calcium yttrium indium carbide (CaY2InC) (#123) by rSCAN => volume 24.4 Å³/atom